Computed values

wz-CoO(0001) with 5.7 bridging OH nm⁻², as a model of the native oxide on cobalt, reaction O-H* + HfCl4 → O-HfCl3* + HCl, 1.40 nm² cell; r²SCAN+rVV10 (remark: other bonds change too; the saddle covers only an earlier part of the step; the saddle covers only part of the step); H–Cl separation at the saddle point for the bond that forms 1.80 Å; Hf–O separation at the saddle point for the bond that forms 2.01 Å; O–H separation at the saddle point for the bond that breaks 1.03 Å; lower bound on the imaginary frequency of the transition state 74 1/cm
polar orthorhombic (Pca21) HfO2 with Sn on 6.25% of the cation sites and uncompensated vacancies on 1.56% of the O sites, stress-free, one quasi-random Hf30Sn2O63 cell, uniform polarization reversal with oxygen crossing the cation planes, through Pbcm; HSE06 on r²SCAN+rVV10 geometries (remark: not checked against measurements); transition-state energy for polarization switching, relative to the initial polar state 185.3 meV per formula unit
the gas-phase dissociation 1,4-C6H4F2 → C6H3F2 (SMILES Fc1[c]cc(F)cc1) + H, parent molecule: 1,4-difluorobenzene; PBE0-D3(BJ)//ωB97X-D3(BJ) (remark: not checked against measurements); energy required to break the bond at T = 0 K 4.78 eV
oxygen vacancy in amorphous mixed In–Zn oxide, metal ratio In:Zn = 5:1, 174-atom sample no. 5, Fermi level at the conduction band minimum, against ½O2; HSE06 (remark: a learned potential made the glass; not checked against measurements; the neutral vacancy may ionise in a larger cell); minimum formation energy among the sites for charge 0 2.18 eV
an isolated pair of neutral Ge and Ba atoms, lowest electronic state found; scalar-relativistic r²SCAN; highest occupied one-electron energy level at an internuclear separation of 0.7 Å -3.87 eV; highest occupied one-electron energy level at an internuclear separation of 0.8 Å -3.66 eV; highest occupied one-electron energy level at an internuclear separation of 0.9 Å -3.77 eV; highest occupied one-electron energy level at an internuclear separation of 1 Å -3.91 eV; highest occupied one-electron energy level at an internuclear separation of 1.1 Å -3.99 eV; highest occupied one-electron energy level at an internuclear separation of 1.2 Å -4.01 eV
gaseous BiMe⁺, doublet, cation of: methylbismuth; ωB97X-D3(BJ); Hirshfeld charge q(Bi) 0.93 e; charge on the methyl ligand from Hirshfeld population analysis 0.07 e; Hirshfeld spin population on the Bi atom 0.95; Hirshfeld spin population on the methyl ligand 0.05
SiBr2I2* on Si-terminated TiSi(210) (cell axes b < c < a); rev-vdW-DF2 (remark: an adsorbate has partly split; some starts fell apart, so it may be short-lived); shortest bond from adsorbate Si to surface Si 2.47 Å; minimum bond length from adsorbed-species bromine to surface titanium 2.64 Å; minimum bond length from adsorbed-species iodine to surface titanium 2.89 Å; minimum bond length from adsorbed-species iodine to surface silicon 3.12 Å; longest intra-adsorbate Br-Si bond length 2.45 Å; longest intra-adsorbate Si-I bond length 3.01 Å
AuCu3-type MgPd3; r²SCAN + SOC (remark: not checked against measurements); total Fermi surface area, summed over both spins 36.2 Å⁻²; vF (Fermi-surface average) 5.89 ×10⁵ m/s; g(EF), electronic density of states per atom at the Fermi level 0.904 states/(eV atom)
adsorbed CH3CCH on ε-TaN(10-11) (N termination); rev-vdW-DF2; ZPE change on adsorption 0.03 eV; net charge of the adsorbed species by Bader analysis -1.27 e; work function change upon adsorption at one adsorbate per 1.12 nm² -0.21 eV; ω_max of the adsorbate (harmonic) 3002 1/cm
isolated neutral O–Ge diatomic system, lowest electronic state found, spin-unrestricted; scalar-relativistic Hartree-Fock (remark: unlike r2SCAN's); number of unpaired electrons (nα − nβ) at r = 0.8 Å 2
4H-SiC, interstitial sulfur (S_i) diffusion, path: the lowest for long-range travel within one plane, charge 0; PBEsol (remark: a rival form or path lies close; not checked against measurements); lowest principal component of the activation elastic dipole tensor, transition state minus the orientation average of the ground state (positive if the crystal expands) -0.9 eV; middle eigenvalue of ΔP = P_saddle − ⟨P_ground state⟩, with ⟨ ⟩ the average over orientations (positive for lattice expansion) 0.4 eV; largest principal value of the saddle-point elastic dipole tensor relative to the orientationally averaged ground-state dipole tensor (positive for lattice expansion) 4.1 eV
gaseous Re(OH)4, name: tetrahydroxorhenium; CCSD(T)//ωB97X-D3(BJ) (remark: not checked against measurements; a ground state's spin is unsure); adiabatic electron affinity 1.69 eV; first VDE of the corresponding monoanion 2.09 eV
polar-oriented GaN with SiO2 overlayers, O atom (bonded to 2 Si at 1.61 to 1.63 Å with an angle of 148°; 1.3 Å into the amorphous SiO2 from the interface at the N face (000-1) of GaN) in a stack; r²SCAN ΔSCF on HSE06 geometries (remark: atoms' shifts narrowly missed their lab check; one small model of the interface); oxygen 1s binding energy minus its average over the interior of the amorphous SiO2 layer -0.28 eV
O at an interstitial site in low-density amorphous InGaZnO4, ρ = 4.75 g cm⁻³, at a site where it rests at charge 0 as a peroxide ion, with O bonded to Ga at 1.91 Å, Zn at 2.03 Å, and O bonded to Ga at 1.89 Å, Zn at 2.20 Å; r2SCAN (remark: a learned potential made the glass; not checked against measurements, and a related check on crystals missed; one site in one model); (0/2−) thermodynamic transition level above the valence band edge 0.73 eV
electron ionization of gaseous CoI(CO) with neutral loss of CoI to leave CO⁺ and 2 free electrons; PBE0-D3(BJ)//ωB97X-D3(BJ) (remark: not checked against measurements); thermodynamic threshold (T = 0 K) 15.87 eV
bare W(110) slab, inhibitor layer of benzotriazole (bound by benzotriazole → C6H5N3*), 1.48 nm² cell; r²SCAN+rVV10 (remark: this method missed its lab check on layers' densities and losses; sensitive to the site); maximum coverage before sites run out or added molecules gain over 2.0 eV less than the first 2.0 molecules per nm²